First-principles data

compound  space group  case  theory  remark  result
monoclinic CaSnP2O8  C2/m  electrons  r2SCAN+SOC  -  thermopower S with 1e+18 carriers/cm³ at 300 K -446 μV K⁻¹; thermopower S with 1e+19 carriers/cm³ at 300 K -252 μV K⁻¹; thermopower S with 1e+20 carriers/cm³ at 300 K -93 μV K⁻¹; thermopower S with 1e+21 carriers/cm³ at 300 K -27 μV K⁻¹
6H-carborundum  P63mc  holes  HSE06+SOC  -  thermopower S with 1e+21 carriers/cm³ at 300 K 56 μV K⁻¹
Ag2Mo3Te3O16  C2  holes  HSE06+SOC  The holes are so heavy that they may hop rather than move in bands, which the calculation assumes  thermopower S with 1e+18 carriers/cm³ at 300 K 681 μV K⁻¹; thermopower S with 1e+19 carriers/cm³ at 300 K 483 μV K⁻¹; thermopower S with 1e+20 carriers/cm³ at 300 K 287 μV K⁻¹; thermopower S with 1e+21 carriers/cm³ at 300 K 108 μV K⁻¹
monoclinic Pd2Ni2TiZrHfAs4  Pm  electrons  HSE06+SOC  -  thermopower S with 1e+18 carriers/cm³ at 300 K 0 μV K⁻¹; thermopower S with 1e+19 carriers/cm³ at 300 K -1 μV K⁻¹; thermopower S with 1e+20 carriers/cm³ at 300 K -10 μV K⁻¹; thermopower S with 1e+21 carriers/cm³ at 300 K -35 μV K⁻¹
tetragonal AlZn2CuTe4  I-42m  holes  r2SCAN+SOC  -  thermopower S with 1e+18 carriers/cm³ at 300 K 456 μV K⁻¹; thermopower S with 1e+19 carriers/cm³ at 300 K 266 μV K⁻¹; thermopower S with 1e+20 carriers/cm³ at 300 K 108 μV K⁻¹; thermopower S with 1e+21 carriers/cm³ at 300 K 36 μV K⁻¹
tetragonal AgBa2SbO6  I4/m  electrons  r2SCAN+SOC  The undoped crystal's own electrons and holes change the coefficient by 10 μV/K or more up to 10¹⁸ per cm³ at 600 K and up to 10¹⁹ at 900 K, and the second set's often at heavier doping and lower temperature too. Those values hang on the gap, and on giving electrons and holes the same relaxation time. r2SCAN usually makes a gap too narrow. HSE06 gives these bands a gap of 1.86 eV  thermopower S with 1e+18 carriers/cm³ at 300 K -778 μV K⁻¹; thermopower S with 1e+19 carriers/cm³ at 300 K -580 μV K⁻¹; thermopower S with 1e+20 carriers/cm³ at 300 K -382 μV K⁻¹; thermopower S with 1e+21 carriers/cm³ at 300 K -186 μV K⁻¹
cristobalite-type BPO4  I-4  electrons  HSE06+SOC  -  thermopower S with 1e+18 carriers/cm³ at 300 K -418 μV K⁻¹; thermopower S with 1e+19 carriers/cm³ at 300 K -226 μV K⁻¹; thermopower S with 1e+20 carriers/cm³ at 300 K -76 μV K⁻¹
monoclinic BiIrAs  P21/c  electrons  r2SCAN+SOC  The undoped crystal's own electrons and holes change the coefficient by 10 μV/K or more up to 10¹⁹ per cm³ at 300 K, up to 10¹⁹ at 600 K and up to 10²⁰ at 900 K, and the second set's often at heavier doping and lower temperature too. Those values, of which some even have their sign reversed, hang on the gap, and on giving electrons and holes the same relaxation time. r2SCAN usually makes a gap too narrow. HSE06 gives these bands a gap of 0.35 eV  thermopower S with 1e+18 carriers/cm³ at 300 K -100 μV K⁻¹; thermopower S with 1e+19 carriers/cm³ at 300 K -254 μV K⁻¹; thermopower S with 1e+20 carriers/cm³ at 300 K -91 μV K⁻¹; thermopower S with 1e+21 carriers/cm³ at 300 K -32 μV K⁻¹
monoclinic YPO4·2H2O  C2/c  electrons  HSE06+SOC  -  thermopower S with 1e+18 carriers/cm³ at 300 K -412 μV K⁻¹; thermopower S with 1e+19 carriers/cm³ at 300 K -221 μV K⁻¹; thermopower S with 1e+20 carriers/cm³ at 300 K -73 μV K⁻¹; thermopower S with 1e+21 carriers/cm³ at 300 K -17 μV K⁻¹
trigonal thulium oxysulfide  P-3m1  electrons  r2SCAN+SOC  -  thermopower S with 1e+18 carriers/cm³ at 300 K -500 μV K⁻¹; thermopower S with 1e+19 carriers/cm³ at 300 K -305 μV K⁻¹; thermopower S with 1e+20 carriers/cm³ at 300 K -131 μV K⁻¹; thermopower S with 1e+21 carriers/cm³ at 300 K -40 μV K⁻¹
stillwellite-type BaBAsO5  -  holes  r2SCAN+SOC  -  thermopower S with 1e+18 carriers/cm³ at 300 K 689 μV K⁻¹; thermopower S with 1e+19 carriers/cm³ at 300 K 490 μV K⁻¹; thermopower S with 1e+20 carriers/cm³ at 300 K 293 μV K⁻¹; thermopower S with 1e+21 carriers/cm³ at 300 K 89 μV K⁻¹
monoclinic ordered Hf0.5Ti0.5Se2  P2/m  electrons  HSE06+SOC  -  thermopower S with 1e+18 carriers/cm³ at 300 K -525 μV K⁻¹; thermopower S with 1e+19 carriers/cm³ at 300 K -349 μV K⁻¹; thermopower S with 1e+20 carriers/cm³ at 300 K -182 μV K⁻¹; thermopower S with 1e+21 carriers/cm³ at 300 K -77 μV K⁻¹
tetragonal ZnLaPO  P4/nmm  electrons  r2SCAN+SOC  The undoped crystal's own electrons and holes change the coefficient by 10 μV/K or more up to 10¹⁸ per cm³ at 900 K, and the second set's often at heavier doping and lower temperature too. Those values hang on the gap, and on giving electrons and holes the same relaxation time. r2SCAN usually makes a gap too narrow. HSE06 gives these bands a gap of 1.40 eV  thermopower S with 1e+18 carriers/cm³ at 300 K -357 μV K⁻¹; thermopower S with 1e+19 carriers/cm³ at 300 K -172 μV K⁻¹; thermopower S with 1e+20 carriers/cm³ at 300 K -53 μV K⁻¹
tetragonal In2CuAgS4  I-42m  electrons  HSE06+SOC  -  thermopower S with 1e+18 carriers/cm³ at 300 K -253 μV K⁻¹; thermopower S with 1e+19 carriers/cm³ at 300 K -94 μV K⁻¹; thermopower S with 1e+20 carriers/cm³ at 300 K -27 μV K⁻¹
monoclinic KVO2(SeO4)·3H2O  P21  electrons  HSE06+SOC  -  thermopower S with 1e+18 carriers/cm³ at 300 K -723 μV K⁻¹; thermopower S with 1e+19 carriers/cm³ at 300 K -524 μV K⁻¹; thermopower S with 1e+20 carriers/cm³ at 300 K -328 μV K⁻¹; thermopower S with 1e+21 carriers/cm³ at 300 K -142 μV K⁻¹
monoclinic distrontium silicate  -  holes  HSE06+SOC  -  thermopower S with 1e+18 carriers/cm³ at 300 K 695 μV K⁻¹; thermopower S with 1e+19 carriers/cm³ at 300 K 497 μV K⁻¹; thermopower S with 1e+20 carriers/cm³ at 300 K 303 μV K⁻¹; thermopower S with 1e+21 carriers/cm³ at 300 K 132 μV K⁻¹
tetragonal In3Ru  P42/mnm  holes  HSE06+SOC  -  thermopower S with 1e+18 carriers/cm³ at 300 K 484 μV K⁻¹; thermopower S with 1e+19 carriers/cm³ at 300 K 290 μV K⁻¹; thermopower S with 1e+20 carriers/cm³ at 300 K 119 μV K⁻¹; thermopower S with 1e+21 carriers/cm³ at 300 K 50 μV K⁻¹
orthorhombic TaAgS3  Cmcm  holes  HSE06+SOC  -  thermopower S with 1e+18 carriers/cm³ at 300 K 419 μV K⁻¹; thermopower S with 1e+19 carriers/cm³ at 300 K 227 μV K⁻¹; thermopower S with 1e+20 carriers/cm³ at 300 K 75 μV K⁻¹
LiZnSb  F-43m  electrons  r2SCAN+SOC  The undoped crystal's own electrons and holes change the coefficient by 10 μV/K or more up to 10¹⁸ per cm³ at 900 K, and the second set's often at heavier doping and lower temperature too. Those values hang on the gap, and on giving electrons and holes the same relaxation time. r2SCAN usually makes a gap too narrow. HSE06 gives these bands a gap of 1.17 eV  thermopower S with 1e+18 carriers/cm³ at 300 K -552 μV K⁻¹; thermopower S with 1e+19 carriers/cm³ at 300 K -356 μV K⁻¹; thermopower S with 1e+20 carriers/cm³ at 300 K -174 μV K⁻¹; thermopower S with 1e+21 carriers/cm³ at 300 K -66 μV K⁻¹
orthorhombic perovskite bismuth indate  Pna21  holes  r2SCAN+SOC  -  thermopower S with 1e+18 carriers/cm³ at 300 K 765 μV K⁻¹; thermopower S with 1e+19 carriers/cm³ at 300 K 567 μV K⁻¹; thermopower S with 1e+20 carriers/cm³ at 300 K 370 μV K⁻¹; thermopower S with 1e+21 carriers/cm³ at 300 K 179 μV K⁻¹
Y2SiO5  P21/c  electrons  r2SCAN+SOC  -  thermopower S with 1e+18 carriers/cm³ at 300 K -544 μV K⁻¹; thermopower S with 1e+19 carriers/cm³ at 300 K -349 μV K⁻¹; thermopower S with 1e+20 carriers/cm³ at 300 K -174 μV K⁻¹; thermopower S with 1e+21 carriers/cm³ at 300 K -70 μV K⁻¹
orthorhombic AlSr3As3  Cmce  electrons  HSE06+SOC  -  thermopower S with 1e+18 carriers/cm³ at 300 K -413 μV K⁻¹; thermopower S with 1e+19 carriers/cm³ at 300 K -222 μV K⁻¹; thermopower S with 1e+20 carriers/cm³ at 300 K -76 μV K⁻¹; thermopower S with 1e+21 carriers/cm³ at 300 K -35 μV K⁻¹
tetragonal Cu2BaO4  I41/a  electrons  r2SCAN+SOC  The undoped crystal's own electrons and holes change the coefficient by 10 μV/K or more up to 10¹⁸ per cm³ at 600 K and up to 10²⁰ at 900 K, and the second set's often at heavier doping and lower temperature too. Those values, of which some even have their sign reversed, hang on the gap, and on giving electrons and holes the same relaxation time. r2SCAN usually makes a gap too narrow. HSE06 gives these bands a gap of 2.22 eV; The electrons are so heavy that they may hop rather than move in bands, which the calculation assumes  thermopower S with 1e+18 carriers/cm³ at 300 K -835 μV K⁻¹; thermopower S with 1e+19 carriers/cm³ at 300 K -637 μV K⁻¹; thermopower S with 1e+20 carriers/cm³ at 300 K -438 μV K⁻¹; thermopower S with 1e+21 carriers/cm³ at 300 K -239 μV K⁻¹
defect chalcopyrite magnesium gallium selenide  -  electrons  HSE06+SOC  -  thermopower S with 1e+18 carriers/cm³ at 300 K -291 μV K⁻¹; thermopower S with 1e+19 carriers/cm³ at 300 K -119 μV K⁻¹; thermopower S with 1e+20 carriers/cm³ at 300 K -32 μV K⁻¹